DFT results

Compound & System & Functional & Remark & Energy relative to the polar Pca21 phase [meV per formula unit] \\
\hline
non-polar orthorhombic (Pbcn) HfO2 with Al on 6.25% of the cation sites, Ce on 3.12% of the cation sites and compensating vacancies on 1.56% of the O sites & stress-free, one quasi-random Hf29Al2CeO63 cell & HSE06 on r2SCAN+rVV10 geometries & not checked against measurements & -3.0 \\
tetragonal (P42/nmc) ZrO2 with Be on 3.12% of the cation sites and compensating vacancies on 1.56% of the O sites & stress-free, one quasi-random Zr31BeO63 cell & HSE06 on r2SCAN+rVV10 geometries & the same calculation in r2SCAN+rVV10 missed its lab check & 2.5 \\
non-polar Pbcn phase of HfO$_2$ with 3.12% of the cations replaced by Sc and 3.12% by Nb & zero stress, one Hf$_{30}$ScNbO$_{64}$ special quasirandom structure (SQS) & DFT (LDA) & not checked against measurements & 117.8 \\
antipolar orthorhombic (Pbca) HfO2 with La on 6.25% of the cation sites and compensating vacancies on 1.56% of the O sites, with the dopants filling adjacent cation planes in turn, normal to the polar phase's c axis & Hf$_{30}$La$_2$O$_{63}$ supercell, cell shape and volume relaxed to zero stress & DFT (LDA) & not checked against measurements & -15.8 \\